Simulation summary

In3GaSb2As2 in Cm / PBEsol / calculated energy gap: 0.00 eV
Ti4Ni3 in P6/mmm / vdW-DF3-opt1 / electronic density of states near the Fermi level (within about 0.2 eV): 0.976 states/eV per atom
LaYMn2Ru2P4 in C222 / HISS / polycrystalline longitudinal elastic wave velocity vl: 6.242 km s⁻¹ / polycrystalline shear wave velocity: 3.843 km s⁻¹ / Debye temperature from elastic wave velocities: 507.1 K
CaPdGa2Pb in I4mm / LDA / atomic volume: 20.8 Å³ per atom